With r²SCAN+rVV10, we obtain for the etch step SF4(g) → F (on 3 La) + SF3 (on 2 La and 1 O), with the surface's La-O formed (SF4 breaking its S-F bond) on hexagonal La2O3, clean (0001) surface (simulation cell of 1.20 nm²) (remark: the adsorbed state is a chemically bound adduct; the path starts from an adduct) a ZPE correction to E_ads (before reaction) of 0.01 eV.
With r²SCAN ΔSCF, we obtain for a Zr atom (bonded to 4 O at 2.08 to 2.35 Å and 1 Ti at 3.72 Å; 1.9 Å from the defect's centre; 2.8 Å into the orthorhombic Hf0.5Zr0.5O2 from the electrode's outer plane that the polarization points towards) at an O vacancy (4.4 Å into the orthorhombic Hf0.5Zr0.5O2 from the electrode's outer plane that the polarization points towards) in a stack of orthorhombic Hf0.5Zr0.5O2 thin film between (111)-oriented TiN electrodes (remark: atoms' shifts narrowly missed their lab check; one small model of the interface; the stack's own moments are left out; without the defect, a final state screened by an electron from the metal, up to 1 eV under the poorly screened one; a final state screened by an electron from the metal, up to 1 eV under the poorly screened one) a ΔE_B(Zr 3d) relative to the same atom in the defect-free system of -0.41 eV.